Formula  Functional  Remark  E_th (thermochemical, 0 K) [eV]
Br-atom loss on electron ionization of gaseous AlBr₃(C₂H₄) (products: AlBr₂(C₂H₄)⁺ + Br + 2 e⁻)  r2SCAN-D4//ωB97X-D3(BJ)  not checked against measurements  10.76
ionizing collision of an electron with a free ZrS molecule yielding Zr + S⁺ + 2e  CCSD(T)//ωB97X-D3(BJ)  not checked against measurements; some of this molecule's thresholds have a large triples correction; a ground state's spin is unsure; an atom's spin-orbit lowering may be too small  15.81